In₃GaSc₂P₆ in C222
functional: DFT-PBEsol
V/N: 25 Å³ per atom

Na₂TiO₃ in C2/c
functional: DFT-PBEsol
V/N: 13 Å³ per atom